We ran PBEsol on HSE06 geometries on Fe on Ga's site next to Li on Ga's site in wurtzite GaN (P63mc) (charge +1, spin 3, about Cs symmetry, nucleus: Ga with 4 N at 1.93 to 1.96 Å, 3.2 Å from the atom with the most spin, mean of 2 alike, the higher in isotropic coupling's size of 2 such) (remark: may be spin-contaminated; not a gapped ground state in this method) and found that its quadrupole coupling eQVzz/h of ⁶⁹Ga is 9.54 MHz and its net spin on the atom (in its Voronoi cell) is 0.023 electrons.